First-principles data

Task: estimate the r²SCAN+D3(BJ) result for monoclinic TiSiP2I2 in Pm.
Answer: shortest Ti–neighbor distance in the first coordination shell 2.452 Å and longest Ti–neighbour distance in the first coordination sphere 2.923 Å